Calculated properties

Cl-terminated Si(110), reaction AsH3(g) + Cl* → AsH2* + HCl(g) (exchange with a surface group; the two bonds swap partners) at a surface Si atom, in-plane supercell area of 1.25 nm²
functional: HSE06-D3(BJ)//r²SCAN+rVV10
remark: not checked against measurements; includes the strain of a crowded layer
adsorption energy before reaction (negative if bound): -0.20 eV
reaction energy (from the separated reactants to the separated products): 0.29 eV